Simulation summary

IrTe5 (P-3m1) / vdW-DF-cx / net magnetization 0.00 μ_B/atom
Ca6GeO8 (Fm-3m) / r²SCAN / net magnetization 0.00 μ_B/atom
CaGa3Ni (Pm-3m) / r²SCAN / net magnetization 0.00 μ_B/atom
ZrSn3O8 (Immm) / r²SCAN / net magnetization 0.00 μ_B/atom
Au2BaO4 (I41/a) / B3LYP / net magnetization 0.00 μ_B/atom
AgLiSe (P63/mmc) / r2SCAN+D4 / net magnetization 0.00 μ_B/atom
B4F2Mg3 (P-3m1) / vdW-DF3-opt2 / net magnetization 0.00 μ_B/atom
ordered GaAs0.875P0.125 (F-43m) / r²SCAN / net magnetization 0.00 μ_B/atom